Simulation summary

Compound, System, Theory, Remark, Result
"Si(100)-(2×1):H,OH with one of each on every dimer and all OH along the same edge of the row", "surface Si atom (bonded to O and 2 Si, and to O of the adsorbate; 1.5 Å below the adsorbate-free surface's top heavy atom) beside reacted CO2 (inserted into a surface Si-Si bond), surface coverage 0.85 nm⁻²", r²SCAN+rVV10, other products may be lower, bond length Si-O 1.64 Å; shortest bond length Si-Si 2.33 Å; longest bond length Si-Si 2.36 Å; bond length Si-O (to the adsorbate) 1.68 Å
α-cristobalite SiO2(101) with 4.9 single silanols per nm², "surface Si atom (bonded to 3 O, and to Si of the adsorbate; 1.7 Å below the adsorbate-free surface's top heavy atom) beside reacted SiH2 (turned into H3OSi (with OH from the slab, on Si)), coverage 0.61 per nm²", r²SCAN+rVV10, other products may be lower, bond length Si-O 1.63 Å; bond length Si-Si (to the adsorbate) 2.35 Å